{"compound": "GaN", "system": "Ni interstitial, charge +1, spin 1/2, about Cs symmetry, nucleus: Ga with 4 N at 1.93 to 1.95 Å, 3.84 Å from the atom with the most spin", "method": "DD-PBE0 on HSE06 geometries", "e²qQ/h for ⁶⁹Ga [MHz]": 8.12, "Voronoi spin population of the atom [electrons]": 0.001}